Computed values

ScInO₃ (101̄4) surface [R3̄], O termination above 2 O, from the bulk band edges / HSE06 / electron affinity 3.31 eV